Calculated properties

Q: What does rev-vdW-DF2 give for ordered GeS1.5Se0.25Te0.25 (R3m)?
A: The near-Fermi-level density of states (DOS, window half-width ≈ 0.4 eV) is 0.308 states/eV per atom.

Q: What does rev-vdW-DF2 give for PdTeSe (P3m1)?
A: The near-Fermi-level density of states (DOS, window half-width ≈ 0.4 eV) is 0.469 states/eV per atom.

Task: estimate the HSE06 hybrid DFT result for Hf2Ti3MoN6 (P-3m1).
Answer: near-Fermi-level density of states (DOS, window half-width ≈ 0.4 eV) 0.374 states/eV per atom

Task: estimate the HSE06 hybrid DFT result for Ge3BiGaTe6 (R3m).
Answer: near-Fermi-level density of states (DOS, window half-width ≈ 0.4 eV) 0.250 states/eV per atom

Q: What does DFT-LDA give for Pd9InSb2 (P-3m1) ([0001]–[1-100] shear strain: +4.5%)?
A: The near-Fermi-level density of states (DOS, window half-width ≈ 0.4 eV) is 0.373 states/eV per atom, the E_strained − E_unstrained is 5.224 meV atom⁻¹ and the shear stress τ is 2.298 GPa.

Task: estimate the DFT-LDA result for Zr4V2CN5 (P3m1).
Answer: near-Fermi-level density of states (DOS, window half-width ≈ 0.4 eV) 0.459 states/eV per atom

Task: estimate the HSE06 hybrid DFT result for VAu3 (R-3m).
Answer: near-Fermi-level density of states (DOS, window half-width ≈ 0.4 eV) 0.376 states/eV per atom, DOS spin polarization near EF 8.27 % and largest single-site spin moment (m_max) 2.740 Bohr magnetons

Q: What does AM05 give for Ag2PdPt5 (Amm2)?
A: The near-Fermi-level density of states (DOS, window half-width ≈ 0.4 eV) is 1.084 states/eV per atom.

Q: What does HSE06 hybrid DFT give for W5TiN6 (P-6m2)?
A: The near-Fermi-level density of states (DOS, window half-width ≈ 0.4 eV) is 0.350 states/eV per atom.

Task: estimate the HISS result for Co3NiSi8 (Pm-3m) (under biaxial strain of +1.5% in the (110) plane).
Answer: near-Fermi-level density of states (DOS, window half-width ≈ 0.4 eV) 0.237 states/eV per atom, E_strained − E_unstrained 4.172 meV atom⁻¹ and half-trace of the in-plane stress tensor (compression negative) 3.917 GPa

Q: What does rVV10 give for WTlOI4 (C2/m)?
A: The near-Fermi-level density of states (DOS, window half-width ≈ 0.4 eV) is 0.535 states/eV per atom, the G_VRH is 17.55 GPa, the Hill Young's modulus EH is 44.15 GPa, the maximum phonon frequency at Γ (simulation cell) is 409.1 1/cm and the Poisson's ratio (Hill) is 0.258.

Q: What does AM05 give for Ti2RuZn (P4/mmm)?
A: The near-Fermi-level density of states (DOS, window half-width ≈ 0.4 eV) is 0.580 states/eV per atom.